Relaxed structures from a DFT study of N on S's site at the Zn core of the 30° Shockley partial in ZnS (F-43m)

They can include metastable forms and reference structures, such as a clean host or a free molecule. Learned potentials proposed many of the starting structures, and made any amorphous part.

The defect in the dipole's cell (NS287Zn288, charge -1), relaxed in r2SCAN:
576
Lattice="20.4859 -18.6917 0.9476 19.2474 18.6917 -1.1336 0 0 15.2456" pbc="T T T"
Zn 12.658 9.692 -0.459
Zn 25.903 9.764 -0.529
S 12.678 12.042 -0.462
S 25.897 12.073 -0.49
S 21.556 5.831 -0.362
Zn 17.107 6.58 -0.36
Zn 23.737 6.631 -0.423
S 17.098 8.922 -0.397
S 23.715 8.953 -0.443
Zn 19.298 9.708 -0.394
S 19.311 12.043 -0.377
Zn 14.889 12.797 -0.39
Zn 21.515 12.843 -0.405
Zn 21.62 3.502 -0.274
S 21.546 15.173 -0.34
Zn 17.155 15.931 -0.304
S 24.039 -0.409 -0.07
Zn 19.618 0.384 -0.084
Zn 26.186 0.414 -0.116
Zn 12.994 0.332 -0.019
S 22.025 -3.498 0.097
Zn 24.238 -2.762 0.117
Zn 17.57 -2.726 0.096
S 15.398 -3.515 0.17
Zn 28.734 -5.47 0.3
N 28.734 -3.485 0.265
S 13.269 -6.652 0.356
Zn 11.037 -2.729 0.391
Zn 30.597 -2.93 0.487
Zn 8.857 -5.837 0.553
S 8.84 -3.541 0.638
S 35.421 -3.548 0.622
Zn 4.512 -2.707 0.742
S 31.122 -0.461 0.79
S 4.579 -0.374 0.849
S 37.758 -0.416 0.755
Zn 35.584 0.371 0.798
Zn 2.417 0.41 0.913
Zn 9.137 0.312 0.963
S 35.743 2.704 0.981
Zn 4.835 3.522 1.093
Zn 31.465 3.595 1.11
S 9.325 2.679 1.221
S 31.448 5.893 1.181
Zn 29.237 0.63 1.292
S 29.25 2.878 1.346
Zn 7.123 6.611 1.253
S 11.558 5.768 1.417
Zn 27.023 6.685 1.354
S 27.014 8.989 1.367
Zn 24.811 12.869 1.428
Zn 11.573 3.381 1.466
S 24.856 5.849 1.479
Zn 13.762 6.551 1.497
Zn 20.433 6.605 1.542
S 13.771 8.908 1.454
S 20.412 8.937 1.511
Zn 15.976 9.684 1.505
Zn 22.607 9.734 1.469
S 16 12.03 1.515
S 22.609 12.06 1.494
Zn 18.208 12.815 1.531
S 16.122 2.708 1.612
S 22.741 2.714 1.64
Zn 18.306 3.485 1.639
Zn 24.896 3.529 1.554
S 18.242 5.822 1.553
S 18.25 15.154 1.593
Zn 20.464 15.958 1.574
Zn 27.716 -2.882 1.81
S 20.742 -0.399 1.836
S 27.34 -0.435 1.803
Zn 16.319 0.374 1.825
Zn 22.913 0.384 1.812
S 14.172 -0.41 1.891
S 23.083 -15.944 2.025
S 18.7 -3.503 2.009
S 25.416 -3.481 2.028
Zn 20.889 -2.733 1.989
Zn 18.702 -15.177 2.057
S 18.765 -12.845 2.127
S 25.377 -12.824 2.118
Zn 20.975 -12.051 2.1
S 20.993 -9.715 2.12
Zn 23.203 -8.936 2.125
S 16.562 -6.616 2.149
S 23.196 -6.596 2.093
Zn 18.752 -5.831 2.091
Zn 25.407 -5.827 2.112
Zn 14.266 -2.727 2.072
Zn 14.412 -12.044 2.21
S 14.396 -9.734 2.249
S 27.623 -9.723 2.193
Zn 16.59 -8.936 2.166
S 29.826 -6.565 2.193
Zn 29.827 -8.923 2.268
Zn 12.162 -5.867 2.27
S 12.129 -3.581 2.26
Zn 9.972 -8.934 2.391
S 9.956 -6.632 2.442
Zn 32.041 -5.857 2.383
S 32.039 -3.505 2.377
Zn 34.276 -2.784 2.507
S 5.578 -3.507 2.634
Zn 7.794 -2.693 2.565
S 7.834 -0.387 2.748
S 34.454 -0.43 2.686
Zn 32.304 0.393 2.691
Zn 38.868 0.388 2.668
S 1.309 -0.394 2.81
Zn 5.704 0.409 2.76
Zn 34.683 3.511 2.893
S 5.929 2.748 3
S 32.474 2.715 2.994
Zn 8.201 3.445 3.111
Zn 30.349 6.675 3.101
S 8.218 5.814 3.166
S 10.443 8.936 3.244
Zn 28.116 3.632 3.264
S 28.142 5.922 3.25
Zn 10.441 6.565 3.301
Zn 12.655 9.689 3.347
Zn 25.903 9.763 3.283
S 12.678 12.045 3.342
S 25.897 12.073 3.323
S 12.765 2.671 3.415
S 14.908 5.806 3.415
Zn 23.737 6.63 3.388
S 17.097 8.923 3.414
S 23.715 8.952 3.37
Zn 19.297 9.708 3.418
S 19.31 12.044 3.434
Zn 14.892 12.803 3.416
Zn 21.514 12.842 3.406
S 26.015 2.72 3.462
Zn 14.954 3.456 3.496
Zn 21.621 3.501 3.537
S 21.557 5.83 3.451
Zn 17.106 6.581 3.451
S 21.546 15.173 3.47
Zn 17.151 15.931 3.499
S 19.445 2.714 3.559
S 10.934 -0.538 3.703
S 17.453 -0.399 3.746
S 24.036 -0.408 3.738
Zn 19.62 0.384 3.728
Zn 26.182 0.396 3.669
Zn 12.995 0.332 3.793
Zn 21.995 -15.168 3.934
S 22.034 -3.498 3.903
Zn 24.247 -2.75 3.904
Zn 17.57 -2.726 3.907
S 19.777 -15.967 3.956
S 22.063 -12.83 4.003
Zn 17.682 -12.055 4.039
Zn 24.282 -12.052 4.023
S 24.305 -9.708 4.037
Zn 19.888 -8.94 4.026
S 19.87 -6.608 3.999
S 26.528 -6.589 4.045
Zn 22.071 -5.835 3.989
S 15.398 -3.515 3.982
S 28.742 -3.444 3.992
S 15.478 -12.856 4.105
S 17.687 -9.728 4.066
Zn 26.523 -8.941 4.089
Zn 15.445 -5.831 4.057
Zn 28.749 -5.813 4.102
Zn 13.291 -8.955 4.163
S 13.269 -6.652 4.168
Zn 11.037 -2.729 4.203
S 11.082 -9.714 4.283
Zn 30.972 -2.814 4.319
Zn 8.857 -5.837 4.364
S 35.41 -3.541 4.415
S 8.84 -3.541 4.45
Zn 4.511 -2.708 4.553
S 31.177 -0.415 4.613
S 37.756 -0.416 4.563
Zn 35.583 0.373 4.598
S 4.579 -0.375 4.66
Zn 2.417 0.409 4.723
Zn 9.137 0.311 4.774
S 35.74 2.705 4.789
Zn 4.833 3.517 4.905
Zn 31.467 3.591 4.914
S 9.324 2.679 5.032
S 31.448 5.889 4.991
Zn 29.255 0.613 5.119
Zn 7.121 6.598 5.065
S 29.254 2.864 5.157
S 11.556 5.769 5.226
Zn 27.023 6.685 5.167
S 27.014 8.988 5.179
Zn 24.81 12.868 5.239
Zn 11.572 3.381 5.276
S 24.858 5.845 5.289
Zn 13.76 6.551 5.307
S 13.768 8.91 5.263
S 20.411 8.937 5.323
Zn 15.974 9.686 5.314
Zn 22.606 9.734 5.281
S 15.998 12.033 5.324
S 22.608 12.06 5.305
Zn 18.207 12.816 5.342
S 16.122 2.709 5.424
Zn 24.899 3.523 5.362
S 18.242 5.822 5.365
Zn 20.433 6.605 5.354
S 18.246 15.156 5.4
Zn 20.462 15.958 5.384
S 22.743 2.712 5.452
Zn 18.306 3.485 5.451
S 20.745 -0.401 5.648
S 27.328 -0.393 5.641
Zn 16.32 0.374 5.637
Zn 22.914 0.384 5.629
S 14.172 -0.409 5.703
S 23.082 -15.946 5.836
S 18.703 -3.504 5.819
Zn 20.893 -2.734 5.797
Zn 18.701 -15.178 5.867
S 18.763 -12.845 5.938
S 25.374 -12.829 5.93
Zn 20.972 -12.053 5.912
S 20.989 -9.717 5.932
Zn 23.198 -8.941 5.938
S 23.19 -6.6 5.905
Zn 18.752 -5.832 5.902
Zn 25.401 -5.844 5.937
S 25.367 -3.491 5.856
Zn 27.583 -2.767 5.872
Zn 14.268 -2.727 5.885
Zn 14.411 -12.044 6.02
S 27.62 -9.734 6.006
Zn 16.589 -8.936 5.977
S 16.562 -6.616 5.96
S 29.842 -6.607 6.044
S 14.395 -9.735 6.059
Zn 29.834 -8.973 6.093
Zn 12.162 -5.867 6.081
S 12.13 -3.581 6.072
Zn 9.973 -8.934 6.202
Zn 32.065 -5.884 6.195
S 32.1 -3.522 6.249
S 9.957 -6.633 6.253
Zn 34.336 -2.779 6.337
S 5.576 -3.507 6.446
Zn 7.793 -2.693 6.376
S 34.478 -0.428 6.504
Zn 32.344 0.418 6.53
Zn 38.868 0.389 6.476
S 1.308 -0.394 6.62
S 7.833 -0.387 6.559
Zn 5.703 0.407 6.571
Zn 34.693 3.518 6.705
S 5.928 2.746 6.812
S 32.481 2.732 6.809
Zn 8.2 3.44 6.924
Zn 30.351 6.674 6.912
S 8.217 5.81 6.98
Zn 28.123 3.63 7.077
S 28.145 5.919 7.061
Zn 10.443 6.552 7.118
S 10.448 8.922 7.07
Zn 25.903 9.763 7.095
S 25.897 12.072 7.134
S 12.763 2.673 7.226
S 14.906 5.807 7.226
Zn 23.739 6.627 7.199
S 17.094 8.925 7.225
S 23.716 8.949 7.18
Zn 12.66 9.68 7.164
Zn 19.295 9.709 7.229
S 12.683 12.037 7.162
S 19.307 12.046 7.246
Zn 14.899 12.798 7.233
Zn 21.512 12.843 7.218
S 26.014 2.735 7.282
Zn 14.953 3.457 7.307
S 21.558 5.829 7.262
Zn 17.104 6.582 7.262
S 21.541 15.174 7.283
Zn 17.167 15.932 7.318
S 19.448 2.713 7.37
Zn 21.623 3.499 7.351
S 10.934 -0.538 7.514
Zn 19.623 0.382 7.542
Zn 26.171 0.424 7.528
S 17.456 -0.399 7.557
S 24.036 -0.407 7.558
Zn 12.993 0.333 7.604
Zn 21.994 -15.169 7.745
S 22.02 -3.501 7.722
Zn 17.576 -2.727 7.72
S 19.776 -15.966 7.766
S 22.062 -12.83 7.815
Zn 24.281 -12.055 7.835
S 24.303 -9.709 7.849
Zn 19.887 -8.94 7.839
S 19.868 -6.608 7.811
Zn 22.068 -5.838 7.805
S 15.402 -3.514 7.793
Zn 24.221 -2.747 7.75
S 15.48 -12.852 7.916
Zn 17.683 -12.053 7.851
S 17.686 -9.727 7.878
Zn 26.522 -8.95 7.904
S 26.524 -6.593 7.862
Zn 15.446 -5.83 7.869
Zn 28.737 -5.825 7.936
S 28.739 -3.441 7.862
Zn 13.292 -8.955 7.975
S 13.27 -6.652 7.979
Zn 11.037 -2.729 8.014
S 11.083 -9.714 8.094
Zn 8.857 -5.837 8.176
S 35.431 -3.546 8.245
Zn 30.979 -2.785 8.156
S 8.84 -3.542 8.261
Zn 4.508 -2.708 8.364
S 31.181 -0.403 8.423
S 37.766 -0.416 8.377
Zn 35.597 0.378 8.42
S 4.577 -0.375 8.472
Zn 2.415 0.408 8.535
Zn 9.137 0.311 8.586
S 35.744 2.71 8.602
Zn 4.832 3.517 8.717
Zn 31.469 3.597 8.733
S 9.325 2.679 8.845
S 31.449 5.893 8.804
Zn 7.121 6.598 8.879
Zn 29.258 0.619 8.952
S 29.257 2.867 8.973
S 11.555 5.77 9.045
Zn 27.024 6.683 8.978
S 27.015 8.987 8.989
Zn 11.572 3.381 9.09
S 24.858 5.847 9.104
Zn 13.761 6.549 9.121
S 13.768 8.908 9.08
S 20.411 8.938 9.132
Zn 15.974 9.685 9.129
Zn 22.606 9.734 9.09
S 15.998 12.032 9.142
S 22.608 12.06 9.115
Zn 24.809 12.869 9.05
S 16.121 2.709 9.234
Zn 24.899 3.527 9.189
S 18.241 5.822 9.174
Zn 20.432 6.605 9.164
Zn 18.207 12.816 9.157
S 18.246 15.155 9.224
Zn 20.462 15.958 9.2
S 22.745 2.711 9.266
Zn 18.305 3.485 9.26
Zn 16.319 0.374 9.446
S 14.172 -0.409 9.513
S 20.749 -0.4 9.464
S 27.334 -0.393 9.471
Zn 22.92 0.383 9.457
S 23.08 -15.946 9.648
S 18.707 -3.502 9.635
Zn 20.898 -2.733 9.626
Zn 18.705 -15.176 9.68
S 25.373 -12.829 9.742
Zn 20.974 -12.052 9.724
S 20.989 -9.716 9.744
S 23.191 -6.599 9.718
Zn 18.753 -5.83 9.716
S 25.37 -3.49 9.68
Zn 14.267 -2.727 9.694
S 18.764 -12.844 9.75
Zn 14.413 -12.042 9.834
S 27.619 -9.734 9.82
Zn 16.59 -8.935 9.79
Zn 23.198 -8.94 9.753
S 16.563 -6.615 9.772
Zn 25.402 -5.844 9.765
Zn 27.586 -2.767 9.775
S 14.396 -9.733 9.872
Zn 29.834 -8.974 9.914
S 29.841 -6.607 9.863
Zn 12.162 -5.867 9.893
S 12.129 -3.581 9.882
Zn 9.973 -8.935 10.014
Zn 32.064 -5.884 10.014
S 9.957 -6.633 10.064
S 32.101 -3.521 10.068
Zn 34.337 -2.778 10.158
Zn 7.793 -2.693 10.187
S 5.576 -3.506 10.256
S 34.48 -0.426 10.315
Zn 38.87 0.389 10.295
S 1.31 -0.394 10.434
S 7.833 -0.387 10.371
Zn 5.703 0.408 10.383
Zn 32.346 0.42 10.361
Zn 34.695 3.519 10.52
S 5.929 2.748 10.624
S 32.483 2.734 10.623
Zn 8.201 3.444 10.736
Zn 30.351 6.673 10.727
S 8.218 5.814 10.793
Zn 28.12 3.629 10.895
S 28.144 5.919 10.873
Zn 10.44 6.565 10.934
S 10.441 8.937 10.895
Zn 25.903 9.764 10.905
S 25.897 12.073 10.944
S 12.765 2.671 11.038
S 14.908 5.805 11.038
Zn 23.736 6.632 11.01
S 17.097 8.922 11.036
S 23.714 8.953 10.99
Zn 12.656 9.685 10.979
Zn 19.297 9.708 11.04
S 12.679 12.04 10.979
Zn 14.892 12.802 11.049
Zn 21.514 12.842 11.029
S 26.017 2.721 11.099
Zn 14.954 3.456 11.118
S 21.556 5.831 11.072
Zn 17.106 6.58 11.073
S 19.31 12.044 11.057
S 21.546 15.173 11.094
Zn 17.15 15.931 11.138
S 19.445 2.715 11.18
Zn 21.62 3.501 11.161
S 10.934 -0.538 11.324
S 17.453 -0.399 11.367
S 24.049 -0.409 11.378
Zn 12.994 0.331 11.415
Zn 19.619 0.385 11.352
Zn 26.196 0.403 11.391
S 22.046 -3.494 11.542
Zn 17.57 -2.726 11.53
S 19.777 -15.966 11.58
Zn 21.995 -15.168 11.558
S 22.063 -12.829 11.627
Zn 24.282 -12.052 11.647
S 19.872 -6.605 11.623
Zn 22.074 -5.832 11.622
S 15.398 -3.514 11.604
Zn 24.265 -2.75 11.605
S 15.482 -12.851 11.729
Zn 17.686 -12.051 11.664
S 17.689 -9.725 11.69
S 24.305 -9.708 11.661
Zn 19.89 -8.937 11.653
Zn 26.522 -8.941 11.719
S 26.527 -6.59 11.679
Zn 15.445 -5.831 11.68
S 28.735 -3.443 11.741
Zn 13.291 -8.955 11.787
S 13.269 -6.652 11.791
Zn 28.748 -5.817 11.767
Zn 11.037 -2.729 11.824
S 11.083 -9.715 11.906
Zn 8.857 -5.837 11.987
Zn 30.972 -2.8 11.983
S 8.84 -3.541 12.072
S 35.41 -3.543 12.075
Zn 4.511 -2.707 12.176
S 31.173 -0.405 12.229
S 37.76 -0.416 12.191
Zn 35.588 0.374 12.24
S 4.579 -0.374 12.284
Zn 2.417 0.41 12.348
Zn 9.137 0.312 12.397
S 35.743 2.707 12.417
Zn 4.834 3.522 12.529
Zn 31.469 3.589 12.553
S 31.449 5.889 12.617
S 9.325 2.679 12.656
Zn 7.123 6.609 12.692
Zn 29.244 0.609 12.777
S 29.257 2.863 12.785
Zn 27.022 6.687 12.788
S 27.014 8.99 12.8
Zn 11.573 3.381 12.9
S 11.558 5.768 12.853
S 24.855 5.852 12.912
Zn 13.762 6.55 12.932
S 13.771 8.907 12.89
S 20.412 8.937 12.944
Zn 15.976 9.683 12.939
Zn 22.607 9.735 12.902
S 22.609 12.06 12.927
Zn 24.811 12.869 12.862
S 16.121 2.708 13.046
Zn 24.895 3.532 12.991
S 18.242 5.822 12.986
Zn 20.433 6.605 12.976
S 16.001 12.029 12.951
Zn 18.208 12.814 12.967
S 18.25 15.154 13.031
Zn 20.464 15.958 13.01
S 22.74 2.714 13.074
Zn 18.305 3.485 13.072
S 27.361 -0.459 13.298
S 14.171 -0.41 13.325
S 20.742 -0.399 13.271
Zn 16.319 0.374 13.258
Zn 22.913 0.385 13.262
S 18.7 -3.503 13.443
Zn 20.89 -2.732 13.426
S 23.083 -15.944 13.46
Zn 18.704 -15.176 13.493
Zn 20.975 -12.049 13.537
S 23.198 -6.593 13.53
Zn 18.752 -5.831 13.526
S 25.453 -3.476 13.513
Zn 14.266 -2.727 13.506
S 18.766 -12.844 13.562
S 25.376 -12.824 13.553
Zn 14.412 -12.044 13.646
S 20.994 -9.714 13.556
S 27.621 -9.725 13.632
Zn 16.59 -8.936 13.601
Zn 23.205 -8.933 13.566
S 16.562 -6.616 13.583
Zn 25.408 -5.819 13.59
S 14.396 -9.734 13.683
Zn 29.823 -8.926 13.739
S 29.817 -6.565 13.711
Zn 12.162 -5.867 13.704
S 12.129 -3.581 13.694
Zn 9.973 -8.934 13.825
Zn 32.042 -5.869 13.822
S 9.956 -6.632 13.875
S 32.043 -3.517 13.916
Zn 27.792 -2.935 13.878
Zn 34.28 -2.782 13.988
Zn 7.794 -2.693 13.999
S 5.577 -3.507 14.068
S 34.462 -0.43 14.129
Zn 38.869 0.389 14.105
S 1.31 -0.393 14.245
S 7.834 -0.387 14.182
Zn 5.704 0.409 14.194
Zn 32.312 0.39 14.192
Zn 34.686 3.512 14.333
S 5.93 2.748 14.435
S 32.477 2.716 14.44
Zn 8.201 3.445 14.547
Zn 30.35 6.675 14.536
S 8.219 5.814 14.603
Zn 28.116 3.635 14.697
S 28.143 5.925 14.681
Zn 10.442 6.563 14.74
S 10.449 8.93 14.692
S 12.765 2.671 14.849
S 14.909 5.805 14.849
S 26.01 2.733 14.898
Zn 14.954 3.456 14.93
S 19.445 2.714 14.992
S 10.934 -0.538 15.136
S 17.452 -0.399 15.179
S 19.78 -15.965 15.391
Zn 21.998 -15.164 15.369
S 22.069 -12.825 15.438
S 19.869 -6.608 15.434
Zn 22.071 -5.835 15.427
S 15.48 -12.856 15.54
Zn 17.682 -12.055 15.474
Zn 24.289 -12.039 15.458
S 17.687 -9.727 15.501
S 24.321 -9.693 15.472
Zn 19.889 -8.939 15.462
Zn 26.542 -8.897 15.527
S 26.571 -6.549 15.483
Zn 15.446 -5.831 15.491
Zn 13.291 -8.955 15.598
S 11.083 -9.713 15.717
